Computed values

According to DD-PBE0 on HSE06 geometries, the rhodium interstitial (Rh_i) in alpha-Al2O3 in R-3c, #167 (charge +2, spin 1/2, about Ci symmetry, nucleus: Al with 6 O at 1.81 to 2.08 Å, 2.86 Å from the atom with the most spin, mean of 2 alike) (remark: the isotropic part lacks core polarization) has an isotropic component of the aluminum-27 hyperfine interaction of -1.78 MHz and a ²⁷Al anisotropic hyperfine constant b (A∥ = a + 2b) of 0.62 MHz.

At the PBEsol on HSE06 geometries level, a complex of a calcium-for-aluminum substitution and a lithium-for-aluminum substitution (Ca_Al–Li_Al) in 2H-AlN (charge 0, spin 1/2, about C1 symmetry, nucleus: Al with 4 N at 1.84 to 1.96 Å, 2.79 Å from the atom with the most spin) (remark: the isotropic part lacks core polarization) shows an isotropic component of the aluminum-27 hyperfine interaction of -4.60 MHz and a ²⁷Al anisotropic hyperfine constant b (A∥ = a + 2b) of 1.83 MHz.